DFT results

According to r2SCAN+SOC, La8Sb2Te4SeS [C2/m] (remark: doubtful: it includes the strain energy of another functional's geometry) has an E_mix (ref. La₄SbTe₂Se and La₄SbTe₂S, both P2/m) of 0.534 meV per atom.